Crystal, Case, Theory, Remark, "Core-level W 4f7/2 binding energy (from the Fermi level, calibrated to one measured line) [eV]", Core-level W 4f7/2 binding-energy shift (relative to the substrate's own line) [eV], Initial-state part of the W 4f7/2 shift (relative to the substrate's own line) [eV], Final-state (screening) part of the W 4f7/2 shift (relative to the substrate's own line) [eV]
bare W(110), "surface W atom (bonded to 10 W, and to N of the adsorbate; level with the adsorbate-free surface's top heavy atom; one of 2 alike) beside reacted NH2 (split into NH (on W) and H (on W)), coverage 0.88 per nm²", r²SCAN ΔSCF on r²SCAN+rVV10 geometries, "its lab check passed, but had no case like this; other products may be lower", 31.23, -0.16, -0.02, -0.14